the aqueous cleavage of the Ge-H bond of GeH2(SiH3)-H (a cluster model of SiGe) by OH⁻, 3 further explicit waters, etchant at 1 mol/L, direct path with no adduct by B3LYP-D4/C-PCM (remark: this method missed its lab check; ωB97M-V's barriers for Ge and SiGe are far above those from measured etch rates) => ΔG at 25 °C from the lower to the upper of the two points defining the ωB97M-V barrier 125.8 kJ mol⁻¹
polar Pca2₁ phase of Hf0.5Zr0.5O2 with 6.25 cat.% Ti, clamped to the polar phase's (001) plane at +3% biaxial strain, in its own lowest orientation, one quasi-random Hf15Zr15Ti2O64 cell by r2SCAN+rVV10 (remark: not checked against measurements) => energy above the polar Pca2_1 film -21.8 meV per formula unit
initially bare bixbyite In2O3(111), after adsorbing 3.4 HF per nm², removal of one surface atom as H2O(g), 1.78 nm² cell by r2SCAN+rVV10 (remark: not checked against measurements; a rebuilt layer, which a real surface needn't reach; an upper bound) => E_removal (easiest site found, any ligands from the surface) 1.35 eV
gas-phase proton-transfer reaction AlCl3 + H2O2 → Al(OOH)Cl2 + HCl by PBE0-D3(BJ)//ωB97X-D3(BJ) => enthalpy of reaction at 298 K 9.5 kJ mol⁻¹
gas-phase dissociation Al(NEtMe)3 → Al(NEtMe)2 + NEtMe by PBE0-D3(BJ)//ωB97X-D3(BJ) (remark: not checked against measurements) => dissociation energy at 0 K 3.70 eV
gas-phase ion-pair formation e⁻ + Cu(acac)(C2H4) → Cu(acac)⁻ + C2H4⁺ + e⁻, acac: acetylacetonato by r2SCAN-D4//ωB97X-D3(BJ) (remark: not checked against measurements) => thermochemical threshold at 0 K 11.67 eV
gas-phase ligand exchange WH2Cp2 + Al(CH3)3 → WH(CH3)Cp2 + AlH(CH3)2 by ωB97X-D3(BJ) => distance between the W and H atoms of the reacting bond in the first reactant 1.70 angstrom, Mayer bond order in reactant 1 of the W–H bond involved in the reaction 0.90, net charge on the W atom in reactant 1 by Hirshfeld partitioning 0.17 e, d(Al–C) of the reacting bond in the second reactant 1.96 angstrom, Mayer's bond order for the reacting aluminum-carbon bond in the second-listed reactant 1.05, q(Al) (Hirshfeld, second reactant) 0.59 e
gas-phase reaction Sn(OiPr)4 + HF → SnF(OiPr)3 + iPrOH by r2SCAN-D4//PBE0-D3(BJ) (remark: not checked against measurements) => reaction enthalpy at 298 K -30.6 kJ mol⁻¹
Ge, B_Ge–Sn_Ge, at the measured lattice, charge -1, C3v symmetry by r2SCAN meta-GGA => mean B–Ge distance over 3 neighbors of the defect B atom in a 64-site cell with one k-point 2.127 angstrom, net spin magnetic moment 0 Bohr magnetons
O-covered Ir(111) (0.25 ML, fcc sites, 2×2), C atom (bonded to O and 2 C) of intact adsorbed hexafluoroacetylacetone (enol), coverage 0.98 per nm² by RPBE ΔSCF on r2SCAN+rVV10 geometries (remark: its lab check passed, but had no case like this; a bond of the surface opens) => C 1s XPS peak position on a Fermi-referenced binding-energy scale calibrated with one measured line 285.31 eV
amorphous multicomponent oxide with In, Ga and Zn cations in a mole ratio of 1:3:6, 21 Ga atoms, defect-free, quenched sample 1 by r2SCAN with semicore states (remark: such values missed their lab check; a learned potential made the glass) => ⁷¹Ga C_Q magnitude averaged over all sites 20.7 MHz, magnitude of the ⁷¹Ga quadrupole coupling constant C_Q averaged over the 18 atoms with 4 O nearest neighbors 20.9 MHz, magnitude of the ⁷¹Ga quadrupole coupling constant C_Q averaged over the 3 atoms with 5 O nearest neighbors 19.0 MHz
Si, C_i–O_i, net spin 1 μB at charge +1 and 0 μB at charge 0 by HISS (remark: such values missed their lab check) => emission bandwidth at 0 K for electron capture by a center of charge +1 0.18 eV, emission linewidth at 0 K for hole capture by the 0 charge state 0.17 eV
amorphous TiO2 with 4.1 OH/nm², reaction O-H* + MoO2Cl2 → O-MoO2Cl* + HCl at a full inhibitor layer of 3-hexyne (bound by hexyne + H* → C6H11*; 2.7 per nm²), 1.46 nm² cell by r2SCAN+rVV10 (remark: not checked against measurements; one patch of a glass that a learned potential made) => energy of the adsorbed products relative to the separated reactants -0.48 eV
an extra Ir atom in amorphous Ta50Si20N30, relaxed from the largest voids, mean over sites by r2SCAN meta-GGA (remark: not checked against measurements; a learned potential made the glass; the glass settled further at some sites) => E_sol vs. bulk Ir -0.64 eV
amorphous InGaZnO4 cooled from the melt at 3 K/ps, Ga atom (bonded to 5 O; 3.00 Å from the defect) at an O vacancy holding two H (charge 0; as two H on metals; the missing O was bonded to 3 In and 1 Zn; nearest metals Zn at 1.9 Å, In at 2.2 Å, In at 2.2 Å, In at 2.3 Å and Ga at 3.1 Å) by LAK on r2SCAN geometries (remark: such values missed their lab check; a learned potential made the glass) => C_Q (e²qQ/h) of ⁷¹Ga -17.6 MHz
Rh(PF3)3* on Rh(111) by r2SCAN+rVV10//rev-vdW-DF2 (remark: the same calculation in rev-vdW-DF2 missed its lab check; a bond is so stretched that an adsorbate may be little more than its pieces; some starts fell apart, so it may be short-lived; the slab's lower magnetic state isn't used) => formation energy relative to Rh(s), HF(g), PH3(g) and H2(g) -9.09 eV
interstitial O in amorphous In-Zn oxide (In:Zn = 1:2), at a site where it rests at charge 0 as a peroxide ion, with O bonded to Zn at 1.95 Å, Zn at 2.30 Å, In at 2.31 Å, and O bonded to Zn at 1.93 Å, Zn at 2.11 Å, Zn at 2.41 Å, Fermi level at the conduction band minimum, against ½O2 by HISS (remark: a learned potential made the glass; not checked against measurements, and a related check on crystals missed; one site in one model) => charged-state formation energy (q = 0) 0.34 eV, charged-state formation energy (q = -2) -1.65 eV
Ca2InN (space group Cmcm), r2SCAN structure, axes a < c < b by HSE06 + Boltzmann transport with a constant mean free path (remark: the same calculation in r2SCAN missed its lab check; so anisotropic that a polycrystal's value can lie far from the mean; numerically unsure, as it hardly conducts in one direction) => apparent carrier density 1/(e·abs(⟨RH⟩)) at 295 K 0.354 ×10²² cm⁻³
an O vacancy holding one H in amorphous In-Ga oxide (In:Ga = 1:5), 22 sampled sites that can trap electrons, Fermi level at the conduction band minimum by HSE06 (relaxed in HSE06) (remark: a learned potential made the glass; not checked against measurements) => percentage of sites favoring the +1 charge state energetically 86 %, percentage of sites favoring the -1 charge state energetically 14 %
the reaction CH2OH* → HCHO* + H* on Ru(10-15) by rev-vdW-DF2 (remark: not checked against measurements) => reaction energy at infinite separation of the adsorbed species -0.48 eV
iPr-amd adsorbed on Co/Si-terminated CoSi(100), iPr-amd: N,N'-diisopropylacetamidinate by rev-vdW-DF2 (remark: this method missed its lab check) => formation energy referenced to gas-phase CH4, NH3 and H2 4.66 eV
diffusion of the Al vacancy along the Σ5 (310)[001] symmetric tilt grain boundary in CsCl-type NiAl by DFT (PBEsol) (remark: not checked against measurements) => Em along [001] 1.15 eV, Em along [1-30] 2.64 eV, lowest-direction migration energy relative to bulk -0.76 eV, migration barrier in the easiest direction minus the bulk's, plus the segregation energy -1.55 eV
gaseous MeCp, name: methylcyclopentadienyl radical by PBE0-D3(BJ)//ωB97X-D3(BJ) (remark: this method's mean absolute error is over its lab check's limit) => EA_ad 1.55 eV
Si2N2O (space group Cmc21), O on N's site next to a vacancy of Si, charge +1, atom: O with 2 Si at 1.63 to 1.65 Å, part of the defect by r2SCAN meta-GGA => net Bader charge on O in the ground state -1.62 e, Bader charge difference Δq of O (defective minus pristine crystal) 0.02 e
one Li atom on free-standing monolayer 1T-HfS2 with two S vacancies, one in each face and as close as they can be, at the transition state for passing through by r2SCAN+rVV10 => out-of-plane distance from the center plane of the sheet 0.22 angstrom, Bader partial charge of lithium 0.88 e, nearest-neighbour Li–S distance 2.34 angstrom, nearest-neighbour Li–Hf distance 2.81 angstrom, energy cost of deforming the sheet 1.58 eV
bond-breaking attack of HF with HOAc on the Si–Si bond of the Si model cluster Si(SiH3)2(OH)-SiH3 in water, 3 further explicit waters, etchant at 1 mol/L, its parts already together, associative path by B3LYP-D4/C-PCM (remark: this method missed its lab check) => ΔG at 25 °C from the lower to the upper of the two points defining the ωB97M-V barrier 102.4 kJ mol⁻¹
gas-phase reaction e + RhH(CO)3 → CO⁺ + RhH(CO)2 + 2e by r2SCAN-D4//ωB97X-D3(BJ) (remark: not checked against measurements) => thermochemical threshold at 0 K 15.51 eV
metathesis reaction WCl5 + AlI3 → WCl4I + AlClI2 in the gas phase by ωB97X-D3(BJ) => r(W–I) for the bond formed in the first product 2.55 angstrom, Mayer bond order of the first product's new tungsten–iodine bond 1.29, Hirshfeld partial charge on the W atom of the first product 0.45 e
O-site C with added F close to the a-Al2O3/a-InGaZnO4 interface, 6.3 Å into the amorphous InGaZnO4 from interface 2 by HISS (remark: one site in one model; includes a wider rearrangement of the stack; an unsure charge correction; not checked against measurements) => defect passivation energy, F2 molecule reference, mid-gap Fermi level of amorphous InGaZnO4 (negative = energy released) -4.85 eV, reaction energy for passivating the defect with HF and liberating 1/2 H2, Fermi level at the middle of the amorphous InGaZnO4 band gap (exothermic negative) -1.81 eV
gaseous V(NH2)3, name: triamidovanadium by binary-encounter-Bethe (BEB) theory on Hartree-Fock orbitals with an ωB97M-V threshold (remark: not checked against measurements; Hartree-Fock's electronic state may differ from DFT's) => electron-impact TICS at 50 eV 10.8 Å², electron-impact TICS at 70 eV 11.5 Å², electron-impact TICS at 100 eV 11.4 Å², electron-impact TICS at 200 eV 9.32 Å², electron-impact TICS at 500 eV 5.63 Å², electron-impact TICS at 1000 eV 3.46 Å²
pyridine adsorbed on bare cubic TaN(100), distorted, coverage 0.65 per nm², intact by r2SCAN+rVV10 (remark: the thin slab distorts; the surface is metastable, as it has a lower form) => shortest C_ads–Ta_surf bond distance 2.32 angstrom, shortest N_ads–Ta_surf bond distance 2.14 angstrom, largest change in C–C bond distance upon adsorption 0.105 angstrom, largest C-N bond length change upon adsorption 0.076 angstrom, largest C-H bond length change upon adsorption 0.011 angstrom
reaction Al(CH2CHCH2)(N(CH3)2)2* → Al(N(CH3)2)2* + CH2CHCH2* on Al/Ir-terminated IrAl(110) by harmonic transition-state theory on optB88-vdW//rev-vdW-DF2 (remark: the same calculation in rev-vdW-DF2 missed its lab check on barriers) => log10 of the forward rate constant in s⁻¹ at 200 °C 5.0, log10 of the forward rate constant in s⁻¹ at 300 °C 6.5, log10 of the forward rate constant in s⁻¹ at 400 °C 7.6, base-10 logarithm of the per-site reverse rate constant in s⁻¹ at 300 °C and unit coverages 1.7, log10 of the reactive sticking probability at 300 °C 0.0